rev-vdW-DF2 gives a sheet of NbS2H (two layers, parallel, S over H) a computed Eg^dir of 2.073 eV.